TlCrO2Cl2 in Pmm2, sheet, 2 layers
functional: r2SCAN+rVV10
largest spin moment on one atom: 2.627 μB